Formula; Space group; Case; Method; Remark; Result
monoclinic Cu2HgGeSeTe3; No. 8; under biaxial strain of -1.2% in the (001) plane; WC; -; electronic density of states near the Fermi level (within about 0.2 eV) 0.065 states/eV per atom
SnPt2S3Se3; P3m1; -; r²SCAN+D3(BJ); -; atomic volume 21.3 A^3/atom
orthorhombic Pt3Ir2PdNi6; No. 25; -; PET-OMat-S (machine-learned potential); -; lowest Γ-point phonon frequency excluding acoustic modes (imaginary reported as negative) 71.21 cm⁻¹
monoclinic AuAg4CuSn4; No. 6; under biaxial strain of -1% in the (001) plane; GGA-PBEsol; doubtful; electronic density of states near the Fermi level (within about 0.2 eV) 0.328 states/eV per atom
O; P42/mnm; at 1.5 GPa; rVV10; -; computed VBM–CBM gap 0.38 eV
Pb6Se5S; P-62m; -; r²SCAN; -; atomic volume 29.4 A^3/atom
rhombohedral CoNiO3; No. 148; -; r²SCAN; -; formation energy per atom -1.23 eV atom⁻¹
tetragonal CaTiPb2O6; No. 99; +1.5% (001) biaxial strain, out-of-plane dimension fixed; GGA-PBEsol; -; "harmonic mean of the directional hole effective masses 0.755 m_0; energy relative to the unstrained structure 4.617 meV per atom; mean in-plane stress (negative in compression) 3.741 GPa"